DFT results

Formula	Symmetry	Method	n-type Fermi surface complexity factor Nv*K* from HSE06	Smallest principal electron effective mass (HSE06) [m_0]	me* (HSE06, heaviest direction) [m_0]	Smallest HSE06-calculated vertical energy difference between the electron band and the next band near the CB edge [eV]	Assured electron complexity factor (HSE06)	Assured conduction-band density of states effective mass at the HSE06 level [m_0]
Al2 Ge1 Mg1 N4	No. 121	HSE06 hybrid DFT	2.9	0.36	0.64	0.02	1.9	0.69